Computed values

r²SCAN+rVV10 predicts that an individual copper adatom on a two-monolayer pseudomorphic aluminum film on Ru(0001) (remark: this method missed its lab check on metal adatoms; the adatom is metastable, as it's lower once it enters or rearranges the surface; the added element's arrangement is assumed) has an energy change on adsorbing an isolated atom on the surface (negative if bound) of -2.737 eV.

RPBE gives a single Cu adatom on one layer of pseudomorphic Ru on Mo(110) (remark: the same calculation in r2SCAN+rVV10 missed its lab check on metal adatoms; the added element's arrangement is assumed) an energy change on adsorbing an isolated atom on the surface (negative if bound) of -2.723 eV.